DFT results

* PtNiGeSi in Pm, +2% biaxial strain in the (100) plane: DFT-PBEsol density of states within about 0.2 eV of the Fermi level 0.296 states/eV per atom, energy relative to the unstrained cell 8.075 meV/atom, mean in-plane stress, positive in tension 4.499 GPa